Q: What does r2SCAN+rVV10 with dielectric-dependent hybrid r2SCAN band edges give for I-42d AgGaS2(103) on I-42d CuInS2(103), fit 2 (remark: not checked against measurements)?
A: The valence band offset (film relative to the substrate) is -0.79 eV and the conduction band offset (film relative to the substrate) is 0.71 eV.

Task: estimate the r2SCAN result for a crystalline MoN electrode on a-ZrO₂, with 4.5 interfacial O atoms per nm² (remark: a learned potential made the glass; this method failed its lab check).
Answer: effective metal work function 4.928 eV